Calculated properties

Ag4La5Y in #123; r²SCAN; minimum La–Ag interatomic distance 3.27 angstrom; minimum La–Y interatomic distance 3.68 angstrom
Ca3O6Sb in #148; r²SCAN; worst-axis ρ_0λ 54.3 ×10⁻¹⁶ Ω m²; transport spin polarisation -100 %
Be2Se3Zn in #9; r²SCAN; ∂E_g/∂p -28.0 meV/GPa; computed V(dE_g/dV) 2.08 eV; computed rate of change of the minimum vertical gap with the natural logarithm of volume 1.87 eV; incompressibility K 74.3 GPa
As4Cu6S12Zn3 in #146; r²SCAN; ΔE(VB1–VB2) 0.00 eV
CuPd12Sn3 in #123; r²SCAN; absorption cross section per unit volume of a small sphere in water from 400 to 700 nm 15 μm²/μm³; absorption cross section per unit volume of a small sphere in water from 700 to 1350 nm 3.6 μm²/μm³
C8H12N2S4 in P21/c; HSE06; computed band gap 4.85 eV
Tl3TaSeS3 in R3m; r2SCAN shifted to the HSE06 gap + SOC; long-wavelength refractive index 2.70; optical permittivity ε_opt 7.27; refractive index at a wavelength of 589 nm 3.00; static electronic birefringence 0.037; refractive-index anisotropy at 589 nm 0.045; direct-transition absorption onset at α = 1 × 10⁴ cm⁻¹ 2.56 eV
Bi3Br7Te in #156; r2SCAN+rVV10; average QTAIM charge of Bi 1.34 e; average QTAIM charge of Te -0.38 e; average QTAIM charge of Br -0.52 e